Simulation summary

| compound | space group | case | theory | Co magnetic moment [μB] |
|---|---|---|---|---|
| copper | Fm-3m | Co solute atom at the (111) surface, Co_ad bound to the close-packed B-step with a triangular microfacet, one adatom per 7.6 Å step length, non-reconstructed (332) vicinal slab, 11.7 Å terraces | GGA-PBEsol | 1.8 |